Relaxed structures from a DFT study of SiH3CH3 adsorbed on Si-terminated CoSi2(111) precovered with 4.0 (Cp) per nm²

They can include metastable forms and reference structures, such as a clean host or a free molecule. Learned potentials proposed many of the starting structures, and made any amorphous part.

A slab (C31Co48H36Si97), relaxed in rev-vdW-DF2 with the first 72 atoms held:
212
Lattice="13.1029 0 0 -6.5515 11.3475 0 0 0 30" pbc="T T F"
Si 4.368 0 6
Si 10.919 0 6
Si 1.092 1.891 6
Si 7.643 1.891 6
Si -2.184 3.783 6
Si 4.368 3.783 6
Si 1.092 5.674 6
Si 7.643 5.674 6
Si -2.184 7.565 6
Si 4.368 7.565 6
Si -5.46 9.456 6
Si 1.092 9.456 6
Co 2.184 0 6.772
Co 8.735 0 6.772
Co -1.092 1.891 6.772
Co 5.46 1.891 6.772
Co 2.184 3.783 6.772
Co 8.735 3.783 6.772
Co -1.092 5.674 6.772
Co 5.459 5.674 6.772
Co -4.368 7.565 6.772
Co 2.184 7.565 6.772
Co -1.092 9.456 6.772
Co 5.459 9.456 6.772
Si 0 0 7.544
Si 6.551 0 7.544
Si 3.276 1.891 7.544
Si 9.827 1.891 7.544
Si 0 3.783 7.544
Si 6.551 3.783 7.544
Si -3.276 5.674 7.544
Si 3.276 5.674 7.544
Si 0 7.565 7.544
Si 6.551 7.565 7.544
Si -3.276 9.456 7.544
Si 3.276 9.456 7.544
Si 2.184 0 9.088
Si 8.735 0 9.088
Si -1.092 1.891 9.088
Si 5.46 1.891 9.088
Si 2.184 3.783 9.088
Si 8.735 3.783 9.088
Si -1.092 5.674 9.088
Si 5.459 5.674 9.088
Si -4.368 7.565 9.088
Si 2.184 7.565 9.088
Si -1.092 9.456 9.088
Si 5.459 9.456 9.088
Co 0 0 9.861
Co 6.551 0 9.861
Co 3.276 1.891 9.861
Co 9.827 1.891 9.861
Co 0 3.783 9.861
Co 6.551 3.783 9.861
Co -3.276 5.674 9.861
Co 3.276 5.674 9.861
Co 0 7.565 9.861
Co 6.551 7.565 9.861
Co -3.276 9.456 9.861
Co 3.276 9.456 9.861
Si 4.368 0 10.633
Si 10.919 0 10.633
Si 1.092 1.891 10.633
Si 7.643 1.891 10.633
Si -2.184 3.783 10.633
Si 4.368 3.783 10.633
Si 1.092 5.674 10.633
Si 7.643 5.674 10.633
Si -2.184 7.565 10.633
Si 4.368 7.565 10.633
Si -5.46 9.456 10.633
Si 1.092 9.456 10.633
Si 6.545 0.022 12.168
Si 3.294 1.883 12.183
Si 9.823 1.903 12.179
Si -0.003 3.781 12.175
Si 6.552 3.788 12.179
Si -3.257 5.679 12.169
Si 3.273 5.652 12.181
Si 0 7.55 12.167
Si 6.549 7.591 12.169
Si -3.258 9.466 12.18
Si 3.28 9.46 12.179
Si 6.555 11.332 12.171
Co 10.92 0.001 12.944
Co 1.095 1.889 12.916
Co 7.652 5.702 12.896
Co -2.162 7.553 12.943
Co 4.371 7.562 12.942
Co 1.073 9.468 12.894
Co 4.395 0.019 13.004
Co 7.615 1.902 12.988
Co -2.172 3.805 12.993
Co 4.388 3.758 12.983
Co 1.072 5.666 12.99
Co -5.447 9.457 12.976
Si 8.73 3.804 13.632
Si 2.183 7.573 13.619
Si 2.191 -0.001 13.662
Si 8.735 0.012 13.658
Si -1.083 1.882 13.659
Si 2.186 3.764 13.666
Si 5.461 5.681 13.663
Si -4.361 7.579 13.699
Si -1.088 9.465 13.709
Si 5.464 9.455 13.719
Si 5.467 1.893 13.835
Si -1.079 5.662 13.804
Si 1.083 1.876 15.236
Si 7.616 5.689 15.156
Si -2.179 7.568 15.18
Si 1.107 9.48 15.152
Si 7.637 1.867 15.336
Si -2.091 3.73 15.331
Si 4.388 3.766 15.318
Si 1.114 5.583 15.327
Si 4.385 7.542 15.284
Si 7.605 9.404 15.326
Si -2.088 11.333 15.341
Si 4.381 11.324 15.292
Co 12.044 1.83 15.921
Co 2.214 3.734 15.935
Co 8.764 3.792 15.884
Co 2.171 7.552 15.876
Co -4.327 11.324 15.925
Co 2.182 11.328 15.93
Co 5.469 5.67 15.95
Co 8.768 7.505 16.027
Co -1.042 9.4 16.054
Co 5.403 9.427 16.072
Co 5.494 1.909 16.321
Co -1.072 5.653 16.267
Si 9.789 5.63 16.454
Si 0.067 7.574 16.452
Si 3.227 1.853 16.608
Si 6.65 3.895 16.593
Si 3.2 9.439 16.557
Si 6.582 7.518 16.748
Si -3.297 9.485 16.686
Si -6.482 11.335 16.732
Si 9.846 1.899 16.764
Si 3.289 5.706 16.798
Si 0.091 11.258 16.816
Si 0.072 3.67 16.89
C -3.327 7.016 18.007
C -1.167 8.295 17.999
C -2.13 6.02 18.064
C -0.865 6.766 18.06
C -2.705 8.427 18.189
C 5.348 9.4 18.157
C 5.974 1.794 18.312
C 4.505 1.879 18.39
H 8.321 1.749 18.459
C 6.166 10.631 18.541
H 1.29 1.421 18.627
C 6.177 8.177 18.563
C 6.361 0.396 18.747
C 9.379 1.925 18.697
H 6.56 2.627 18.723
H 4.062 2.837 18.684
H -2.222 5.168 18.745
H 9.004 6.761 18.742
H -0.571 8.836 18.742
H 4.358 9.376 18.652
H -1.045 2.739 18.831
H 2.205 5.019 18.805
C 3.03 5.759 18.76
H -0.087 6.436 18.758
C -0.057 3.233 18.864
H 12.153 0.097 19.02
H 1.783 7.664 18.96
C 4.071 0.657 19.09
H 5.618 7.368 19.053
C 1.05 2.306 19.212
H 9.118 4.113 19.227
H -2.948 8.825 19.19
H 7.288 0.262 19.318
C 7.291 8.742 19.349
C -5.814 10.095 19.332
H 3.39 11.144 19.257
C -1.422 11.189 19.317
H 3.041 0.446 19.358
C 2.581 7.046 19.365
C 9.94 0.847 19.543
C 9.523 3.147 19.522
H 4.742 4.435 19.524
C 4.14 5.331 19.657
H -1.475 10.237 19.84
C 0.011 4.257 19.942
H 8.017 8.135 19.888
H -5.096 10.724 19.86
H -0.711 5.052 20.097
C 1.702 2.764 20.319
C 3.322 7.31 20.476
H 7.637 5.666 20.583
C 10.402 1.391 20.706
C 10.131 2.815 20.699
C 4.288 6.241 20.66
H 2.573 2.311 20.793
C 1.044 3.968 20.782
H 3.219 8.181 21.125
H -3.092 7.548 21.208
H -2.495 5.873 21.287
H 10.894 0.853 21.518
H 10.378 3.491 21.517
H 5.02 6.194 21.465
H 1.337 4.545 21.659
C -3.139 6.612 21.786
Si 8.197 5.984 21.933
H 7.33 7.029 22.557
H 8.141 4.752 22.771
H -2.715 6.812 22.781

A slab (C31Co48H36Si97), relaxed in rev-vdW-DF2 with the first 72 atoms held:
212
Lattice="13.1029 0 0 -6.5515 11.3475 0 0 0 30" pbc="T T F"
Si 4.368 0 6
Si 10.919 0 6
Si 1.092 1.891 6
Si 7.643 1.891 6
Si -2.184 3.783 6
Si 4.368 3.783 6
Si 1.092 5.674 6
Si 7.643 5.674 6
Si -2.184 7.565 6
Si 4.368 7.565 6
Si -5.46 9.456 6
Si 1.092 9.456 6
Co 2.184 0 6.772
Co 8.735 0 6.772
Co -1.092 1.891 6.772
Co 5.46 1.891 6.772
Co 2.184 3.783 6.772
Co 8.735 3.783 6.772
Co -1.092 5.674 6.772
Co 5.459 5.674 6.772
Co -4.368 7.565 6.772
Co 2.184 7.565 6.772
Co -1.092 9.456 6.772
Co 5.459 9.456 6.772
Si 0 0 7.544
Si 6.551 0 7.544
Si 3.276 1.891 7.544
Si 9.827 1.891 7.544
Si 0 3.783 7.544
Si 6.551 3.783 7.544
Si -3.276 5.674 7.544
Si 3.276 5.674 7.544
Si 0 7.565 7.544
Si 6.551 7.565 7.544
Si -3.276 9.456 7.544
Si 3.276 9.456 7.544
Si 2.184 0 9.088
Si 8.735 0 9.088
Si -1.092 1.891 9.088
Si 5.46 1.891 9.088
Si 2.184 3.783 9.088
Si 8.735 3.783 9.088
Si -1.092 5.674 9.088
Si 5.459 5.674 9.088
Si -4.368 7.565 9.088
Si 2.184 7.565 9.088
Si -1.092 9.456 9.088
Si 5.459 9.456 9.088
Co 0 0 9.861
Co 6.551 0 9.861
Co 3.276 1.891 9.861
Co 9.827 1.891 9.861
Co 0 3.783 9.861
Co 6.551 3.783 9.861
Co -3.276 5.674 9.861
Co 3.276 5.674 9.861
Co 0 7.565 9.861
Co 6.551 7.565 9.861
Co -3.276 9.456 9.861
Co 3.276 9.456 9.861
Si 4.368 0 10.633
Si 10.919 0 10.633
Si 1.092 1.891 10.633
Si 7.643 1.891 10.633
Si -2.184 3.783 10.633
Si 4.368 3.783 10.633
Si 1.092 5.674 10.633
Si 7.643 5.674 10.633
Si -2.184 7.565 10.633
Si 4.368 7.565 10.633
Si -5.46 9.456 10.633
Si 1.092 9.456 10.633
Si 6.527 0.022 12.165
Si 3.294 1.888 12.175
Si 9.842 1.891 12.178
Si 0.005 3.787 12.175
Si 6.544 3.785 12.18
Si -3.259 5.671 12.168
Si 3.276 5.676 12.182
Si -0.008 7.553 12.165
Si 6.542 7.585 12.171
Si -3.282 9.457 12.182
Si 3.276 9.461 12.178
Si 6.555 11.334 12.188
Co 1.094 1.891 12.912
Co 7.636 1.895 12.946
Co 7.647 5.699 12.895
Co -2.172 7.547 12.937
Co 1.065 9.469 12.886
Co 4.365 0.007 12.994
Co -2.164 3.8 12.991
Co 4.37 3.778 12.969
Co 1.076 5.676 12.984
Co 4.379 7.591 12.981
Co 7.623 9.45 12.994
Co 4.379 11.326 12.973
Si 8.726 0.008 13.645
Si 8.732 3.793 13.627
Si 2.173 7.585 13.613
Si -1.078 1.882 13.68
Si 2.185 3.77 13.663
Si 5.457 5.68 13.665
Si -4.367 7.572 13.698
Si -1.102 9.467 13.694
Si -4.37 11.345 13.675
Si 5.469 1.894 13.765
Si -1.074 5.663 13.798
Si 5.465 9.455 13.822
Si 1.092 9.492 15.141
Si 1.103 1.891 15.227
Si 7.629 5.67 15.151
Si -2.178 7.562 15.171
Si 4.452 0.016 15.345
Si 7.678 1.884 15.284
Si -2.079 3.738 15.326
Si 4.403 3.742 15.327
Si 1.129 5.572 15.323
Si 4.416 7.558 15.32
Si 7.631 9.382 15.334
Si 4.384 11.331 15.302
Co 2.231 3.718 15.927
Co 8.784 3.797 15.885
Co 5.484 5.663 15.944
Co 2.188 7.551 15.862
Co -4.355 11.316 15.943
Co 2.181 11.342 15.92
Co -1.059 1.845 15.957
Co -4.326 7.499 16.032
Co -1.051 9.395 16.021
Co 5.563 1.917 16.158
Co -1.055 5.659 16.256
Co 5.451 9.44 16.282
Si 0.081 7.583 16.422
Si 9.806 5.628 16.466
Si 3.15 9.446 16.526
Si 0.057 0.026 16.616
Si 6.651 3.865 16.594
Si 3.247 1.837 16.741
Si -3.279 9.496 16.689
Si 9.841 1.903 16.786
Si 3.299 5.697 16.78
Si 6.606 7.453 16.769
Si 0.044 11.276 16.799
Si 0.09 3.679 16.897
C -0.835 6.784 18.037
C -3.297 7.018 18.007
C -1.147 8.311 17.971
C -2.094 6.029 18.061
C 5.647 1.829 18.234
C -2.68 8.431 18.184
C 5.28 8.772 18.268
H 8.209 1.922 18.444
C 4.152 1.792 18.519
H 4.252 8.474 18.496
C 5.761 10.127 18.464
C 6.208 0.467 18.674
H 1.148 1.406 18.668
C 9.278 1.895 18.703
H 6.162 2.669 18.736
H 2.181 4.949 18.74
C 3.003 5.696 18.738
H -0.047 6.463 18.726
H 9.038 6.759 18.744
C 6.374 7.837 18.703
H -0.547 8.863 18.703
H 5.072 10.952 18.66
H -1.089 2.9 18.836
H -2.168 5.188 18.755
C -0.063 3.314 18.877
H 3.742 2.684 19.01
H 1.742 7.581 19.031
H 2.978 11.025 19.134
H 7.145 0.477 19.246
H 6.088 6.908 19.205
H -2.902 8.827 19.19
C 7.031 10.017 19.181
C 3.938 0.531 19.258
C 0.938 2.29 19.269
H 9.374 4.061 19.349
C 7.37 8.707 19.326
H 4.717 4.345 19.434
C 2.536 6.942 19.41
C -1.471 11.164 19.365
C 9.698 0.701 19.471
C 9.638 3.032 19.58
C 4.107 5.225 19.62
H -5.513 10.87 19.556
H 2.975 0.225 19.665
H 8.259 8.352 19.841
H -1.379 10.23 19.918
C 0.045 4.324 19.966
H -0.604 5.183 20.097
C 1.558 2.671 20.423
H 7.687 5.529 20.43
C 3.262 7.146 20.544
C 10.303 1.105 20.626
C 10.249 2.553 20.703
C 4.236 6.077 20.676
H 2.352 2.135 20.942
C 0.99 3.927 20.864
H -2.952 7.226 21.114
H 3.146 7.978 21.239
H 10.752 0.457 21.378
H -2.483 5.53 21.381
H 10.649 3.142 21.528
H 4.957 5.988 21.488
H 1.278 4.463 21.768
Si 8.181 5.845 21.806
C -3.111 6.349 21.761
H 7.348 6.963 22.345
H 7.985 4.642 22.666
H -2.755 6.606 22.769

A slab (C31Co48H36Si97), relaxed in rev-vdW-DF2 with the first 72 atoms held:
212
Lattice="13.1029 0 0 -6.5515 11.3475 0 0 0 30" pbc="T T F"
Si 4.368 0 6
Si 10.919 0 6
Si 1.092 1.891 6
Si 7.643 1.891 6
Si -2.184 3.783 6
Si 4.368 3.783 6
Si 1.092 5.674 6
Si 7.643 5.674 6
Si -2.184 7.565 6
Si 4.368 7.565 6
Si -5.46 9.456 6
Si 1.092 9.456 6
Co 2.184 0 6.772
Co 8.735 0 6.772
Co -1.092 1.891 6.772
Co 5.46 1.891 6.772
Co 2.184 3.783 6.772
Co 8.735 3.783 6.772
Co -1.092 5.674 6.772
Co 5.459 5.674 6.772
Co -4.368 7.565 6.772
Co 2.184 7.565 6.772
Co -1.092 9.456 6.772
Co 5.459 9.456 6.772
Si 0 0 7.544
Si 6.551 0 7.544
Si 3.276 1.891 7.544
Si 9.827 1.891 7.544
Si 0 3.783 7.544
Si 6.551 3.783 7.544
Si -3.276 5.674 7.544
Si 3.276 5.674 7.544
Si 0 7.565 7.544
Si 6.551 7.565 7.544
Si -3.276 9.456 7.544
Si 3.276 9.456 7.544
Si 2.184 0 9.088
Si 8.735 0 9.088
Si -1.092 1.891 9.088
Si 5.46 1.891 9.088
Si 2.184 3.783 9.088
Si 8.735 3.783 9.088
Si -1.092 5.674 9.088
Si 5.459 5.674 9.088
Si -4.368 7.565 9.088
Si 2.184 7.565 9.088
Si -1.092 9.456 9.088
Si 5.459 9.456 9.088
Co 0 0 9.861
Co 6.551 0 9.861
Co 3.276 1.891 9.861
Co 9.827 1.891 9.861
Co 0 3.783 9.861
Co 6.551 3.783 9.861
Co -3.276 5.674 9.861
Co 3.276 5.674 9.861
Co 0 7.565 9.861
Co 6.551 7.565 9.861
Co -3.276 9.456 9.861
Co 3.276 9.456 9.861
Si 4.368 0 10.633
Si 10.919 0 10.633
Si 1.092 1.891 10.633
Si 7.643 1.891 10.633
Si -2.184 3.783 10.633
Si 4.368 3.783 10.633
Si 1.092 5.674 10.633
Si 7.643 5.674 10.633
Si -2.184 7.565 10.633
Si 4.368 7.565 10.633
Si -5.46 9.456 10.633
Si 1.092 9.456 10.633
Si 6.552 0.006 12.179
Si 3.273 1.87 12.18
Si 9.846 1.896 12.169
Si 0.001 3.768 12.167
Si 6.549 3.809 12.168
Si -3.259 5.683 12.18
Si 3.281 5.678 12.179
Si 6.554 7.549 12.171
Si -0.006 7.588 12.168
Si -3.259 9.448 12.183
Si 3.272 9.468 12.18
Si 6.548 11.345 12.175
Co 7.652 1.92 12.897
Co -2.163 3.77 12.942
Co 4.371 3.779 12.941
Co 1.074 5.687 12.895
Co 4.368 7.566 12.945
Co -5.457 9.453 12.917
Co 10.931 0.022 12.995
Co 1.072 1.884 12.989
Co 7.656 5.674 12.976
Co -2.158 7.583 13.001
Co 1.064 9.467 12.988
Co -2.164 11.324 12.982
Si 8.73 0.022 13.632
Si 2.183 3.791 13.62
Si 5.461 1.899 13.661
Si 8.742 3.797 13.699
Si -1.087 5.683 13.707
Si 5.463 5.672 13.719
Si -4.36 7.564 13.661
Si 2.184 7.578 13.662
Si 5.468 9.447 13.663
Si -4.366 11.329 13.665
Si -1.079 1.879 13.803
Si -1.085 9.457 13.833
Si 7.614 1.907 15.156
Si -2.181 3.786 15.179
Si 1.109 5.701 15.152
Si 7.633 9.441 15.238
Si 1.115 1.803 15.325
Si 4.385 3.763 15.283
Si 7.605 5.623 15.325
Si -2.088 7.548 15.337
Si 4.381 7.543 15.293
Si 1.086 9.432 15.336
Si -2.163 11.329 15.316
Si 4.459 11.292 15.334
Co 8.762 0.011 15.884
Co 5.466 1.888 15.947
Co 2.173 3.772 15.878
Co -4.326 7.541 15.924
Co 2.185 7.549 15.937
Co 5.491 9.392 15.927
Co -4.337 11.3 15.932
Co 8.765 3.724 16.028
Co -1.043 5.616 16.051
Co 5.402 5.649 16.071
Co -1.072 1.873 16.263
Co -1.058 9.468 16.313
Si 9.79 1.851 16.451
Si 0.069 3.793 16.45
Si 6.646 0.112 16.588
Si 3.2 5.66 16.565
Si -3.325 9.418 16.606
Si 6.578 3.737 16.746
Si 9.807 5.702 16.687
Si 6.626 7.549 16.738
Si 3.286 1.925 16.797
Si 0.091 7.473 16.811
Si 3.291 9.468 16.778
Si -6.477 11.239 16.885
C 9.779 3.228 18.008
C -1.169 4.515 17.994
C 10.98 2.237 18.063
C -0.861 2.986 18.056
C 10.396 4.64 18.19
C 5.349 5.634 18.155
C -0.573 9.342 18.3
C -2.042 9.435 18.385
C 6.19 6.849 18.55
H 1.787 9.296 18.514
C 6.156 4.395 18.558
H 7.834 8.986 18.617
H 10.89 1.383 18.741
H 9.011 2.972 18.747
H -0.573 5.058 18.735
H 4.359 5.628 18.652
C -0.189 7.945 18.741
C 2.839 9.535 18.721
H 0.021 10.174 18.699
H -2.48 10.393 18.682
H 2.199 1.241 18.806
C 3.032 1.972 18.761
H -0.081 2.659 18.753
H 5.511 10.319 18.823
C 6.5 10.81 18.856
H 5.578 3.59 19.029
H 1.807 3.887 19.002
H 5.641 7.668 19.036
C -2.479 8.215 19.087
H 9.043 0.385 19.157
H 10.153 5.032 19.193
C -5.506 9.871 19.203
C 7.297 6.286 19.349
C -1.422 7.397 19.316
H 0.737 7.81 19.311
C 2.608 3.258 19.385
C 7.268 4.933 19.367
H 3.506 7.463 19.37
H -3.51 8.006 19.355
H 4.746 0.627 19.479
C 2.949 10.8 19.484
C 4.152 1.523 19.633
C 3.471 8.526 19.601
H -1.477 6.447 19.843
C 0.019 0.481 19.939
H 7.967 4.307 19.925
H 8.02 6.899 19.887
H -0.701 1.276 20.099
C -4.858 10.317 20.318
C 3.372 3.504 20.485
C 4.332 2.424 20.64
H 6.702 0.073 20.717
C 3.945 9.147 20.721
C 3.608 10.556 20.654
C 1.045 0.177 20.783
H -3.998 9.851 20.797
H 3.291 4.37 21.143
H 5.089 2.364 21.423
H 3.842 11.288 21.428
H 4.482 8.671 21.542
H 0.905 9.235 21.47
H 1.336 0.745 21.667
H -2.035 9.491 21.766
Si 0.221 10.493 21.887
C -1.508 10.106 22.509
H -2.093 11.022 22.678
H 1.041 11.159 22.945
H -1.472 9.539 23.451

A slab (C31Co48H36Si97), relaxed in rev-vdW-DF2 with the first 72 atoms held:
212
Lattice="13.1029 0 0 -6.5515 11.3475 0 0 0 30" pbc="T T F"
Si 4.368 0 6
Si 10.919 0 6
Si 1.092 1.891 6
Si 7.643 1.891 6
Si -2.184 3.783 6
Si 4.368 3.783 6
Si 1.092 5.674 6
Si 7.643 5.674 6
Si -2.184 7.565 6
Si 4.368 7.565 6
Si -5.46 9.456 6
Si 1.092 9.456 6
Co 2.184 0 6.772
Co 8.735 0 6.772
Co -1.092 1.891 6.772
Co 5.46 1.891 6.772
Co 2.184 3.783 6.772
Co 8.735 3.783 6.772
Co -1.092 5.674 6.772
Co 5.459 5.674 6.772
Co -4.368 7.565 6.772
Co 2.184 7.565 6.772
Co -1.092 9.456 6.772
Co 5.459 9.456 6.772
Si 0 0 7.544
Si 6.551 0 7.544
Si 3.276 1.891 7.544
Si 9.827 1.891 7.544
Si 0 3.783 7.544
Si 6.551 3.783 7.544
Si -3.276 5.674 7.544
Si 3.276 5.674 7.544
Si 0 7.565 7.544
Si 6.551 7.565 7.544
Si -3.276 9.456 7.544
Si 3.276 9.456 7.544
Si 2.184 0 9.088
Si 8.735 0 9.088
Si -1.092 1.891 9.088
Si 5.46 1.891 9.088
Si 2.184 3.783 9.088
Si 8.735 3.783 9.088
Si -1.092 5.674 9.088
Si 5.459 5.674 9.088
Si -4.368 7.565 9.088
Si 2.184 7.565 9.088
Si -1.092 9.456 9.088
Si 5.459 9.456 9.088
Co 0 0 9.861
Co 6.551 0 9.861
Co 3.276 1.891 9.861
Co 9.827 1.891 9.861
Co 0 3.783 9.861
Co 6.551 3.783 9.861
Co -3.276 5.674 9.861
Co 3.276 5.674 9.861
Co 0 7.565 9.861
Co 6.551 7.565 9.861
Co -3.276 9.456 9.861
Co 3.276 9.456 9.861
Si 4.368 0 10.633
Si 10.919 0 10.633
Si 1.092 1.891 10.633
Si 7.643 1.891 10.633
Si -2.184 3.783 10.633
Si 4.368 3.783 10.633
Si 1.092 5.674 10.633
Si 7.643 5.674 10.633
Si -2.184 7.565 10.633
Si 4.368 7.565 10.633
Si -5.46 9.456 10.633
Si 1.092 9.456 10.633
Si 6.552 0.006 12.178
Si 3.272 1.871 12.181
Si 9.848 1.897 12.169
Si 0.002 3.768 12.168
Si 6.549 3.81 12.168
Si -3.257 5.682 12.18
Si 3.28 5.677 12.18
Si 6.554 7.549 12.171
Si -0.005 7.586 12.168
Si -3.257 9.448 12.183
Si 3.272 9.468 12.179
Si 6.548 11.345 12.175
Co 7.654 1.922 12.895
Co -2.161 3.77 12.944
Co 4.37 3.78 12.941
Co 1.075 5.685 12.896
Co 4.368 7.566 12.944
Co -5.457 9.453 12.916
Co 10.932 0.022 12.996
Co 1.072 1.884 12.989
Co 7.657 5.674 12.976
Co -2.156 7.583 13.003
Co 1.063 9.466 12.988
Co -2.164 11.325 12.981
Si 8.729 0.022 13.627
Si 2.184 3.789 13.629
Si 5.462 1.899 13.657
Si 8.744 3.798 13.699
Si -1.086 5.682 13.71
Si 5.464 5.673 13.718
Si -4.36 7.564 13.66
Si 2.184 7.577 13.662
Si 5.467 9.446 13.662
Si -4.366 11.329 13.664
Si -1.078 1.88 13.805
Si -1.086 9.459 13.832
Si 7.618 1.91 15.153
Si -2.176 3.786 15.181
Si 1.111 5.695 15.155
Si 7.63 9.438 15.238
Si 1.114 1.805 15.326
Si 4.385 3.765 15.282
Si 7.604 5.624 15.325
Si -2.085 7.548 15.339
Si 4.377 7.543 15.292
Si 1.086 9.432 15.335
Si -2.167 11.336 15.315
Si 4.462 11.293 15.334
Co 8.764 0.013 15.877
Co 5.473 1.892 15.941
Co 2.177 3.768 15.89
Co -4.325 7.54 15.922
Co 2.182 7.546 15.936
Co 5.489 9.39 15.925
Co -4.344 11.299 15.931
Co 8.768 3.725 16.028
Co -1.039 5.615 16.055
Co 5.4 5.652 16.07
Co -1.071 1.872 16.269
Co -1.061 9.476 16.311
Si 9.792 1.852 16.449
Si 0.074 3.792 16.464
Si 6.647 0.112 16.581
Si 3.199 5.658 16.574
Si -3.327 9.418 16.596
Si 6.582 3.74 16.743
Si -3.293 5.703 16.688
Si 6.626 7.549 16.739
Si 3.295 1.918 16.798
Si 0.089 7.477 16.815
Si 3.289 9.469 16.768
Si -6.483 11.235 16.892
C 9.778 3.231 18.009
C -1.166 4.511 18.002
C 10.975 2.236 18.066
C -0.862 2.981 18.065
C 10.399 4.641 18.192
C 5.343 5.644 18.152
C -0.6 9.366 18.306
C -2.072 9.44 18.374
H 1.766 9.283 18.463
C 6.157 4.407 18.55
C 6.179 6.861 18.553
H 7.85 8.995 18.618
H 10.878 1.382 18.744
H 9.007 2.978 18.746
H -0.567 5.054 18.741
H 4.355 5.632 18.655
C -0.207 7.971 18.74
C 2.81 9.534 18.699
H -0.02 10.2 18.724
H -2.523 10.391 18.673
H 2.261 1.183 18.821
C 3.09 1.917 18.77
H -0.086 2.647 18.763
H 5.501 10.286 18.828
C 6.482 10.791 18.867
H 5.58 3.601 19.02
H 1.871 3.829 19.044
H 5.625 7.68 19.036
H 8.981 0.382 19.132
C -2.503 8.212 19.065
H 10.152 5.034 19.195
C -5.503 9.875 19.207
C -1.44 7.405 19.296
H 0.714 7.839 19.319
H -3.533 7.99 19.323
H 4.822 0.569 19.446
C 2.678 3.198 19.41
C 7.263 4.947 19.366
C 7.283 6.3 19.358
H 3.475 7.465 19.363
C 2.876 10.796 19.474
C 4.232 1.466 19.614
C 3.421 8.527 19.597
H -1.494 6.449 19.809
C -0.014 0.462 19.949
H 7.964 4.322 19.923
H 7.997 6.915 19.906
H 12.349 1.238 20.115
C -4.853 10.335 20.315
C 3.47 3.442 20.491
C 4.433 2.361 20.62
H 1.246 5.866 20.559
C 3.838 9.145 20.74
C 3.487 10.551 20.669
C 1.025 0.181 20.786
H -3.975 9.891 20.785
H -1.213 4.08 21.044
H 3.416 4.31 21.148
H 5.202 2.296 21.39
H 0.25 3.134 21.419
H 3.682 11.28 21.455
H 4.345 8.669 21.58
H 1.311 0.75 21.67
C -0.383 3.966 21.76
Si 0.638 5.538 21.886
H -0.21 6.694 22.305
H -0.814 3.696 22.735
H 1.741 5.372 22.878
